{"compound": "SrCaRu2O6", "space_group": "Amm2", "system": "+1.6% uniaxial strain along [001], other dimensions held", "method": "PBEsol", "remark": "doubtful: the k-mesh, or the interpolation on it, may be too coarse", "magnetic moment per atom [Bohr magnetons per atom]": 0.0}
{"compound": "TiNbCu2", "space_group": "Pmm2", "method": "PBE", "volume per atom [A^3/atom]": 15}
{"compound": "GeS (germanium monosulfide)", "system": "nanosheet", "method": "HSE06@PBE", "valence band maximum below the vacuum level [eV]": 4.8}
{"compound": "InS (indium monosulfide)", "system": "nanosheet", "method": "PBE0@PBE", "calculated min. direct gap [eV]": 3.919}